First-principles data

[HISS] a regular C-C bond with added 2 F near the interface of SiO2 on the polar faces of 4H-SiC (model 4), 1.1 Å into the 4H-SiC from interface 1, the Si face, (0001), of 4H-SiC against SiO2 (remark: one site in one model; a metastable level in HSE06; the passivant doesn't stay bonded at the defect; the defect moves or rebonds away from this site; the same calculation in HSE06 missed its lab check): transition level above valence band of 4H-SiC (0/-1) = 2.42 eV, transition level above valence band of 4H-SiC (-1/-2) = 2.00 eV